[LDA] Mo2VSe2Te4 (P3m1), +2% biaxial strain in the (0001) plane: magnetic moment per atom = 0.1 μB/atom
[r2SCAN+D3(BJ)+SOC] C₁₄H₁₀Cl₄FeO₂S₇ (P1̄), under 4 GPa: magnetic moment per atom = 0.1 μB/atom
[LDA] Au₂UGe₂ (I4/mmm) (remark: not the ground state): magnetic moment per atom = 0.5 μB/atom
[PBEsol+SOC] AlMnPd6 (P4/mmm): magnetic moment per atom = 0.5 μB/atom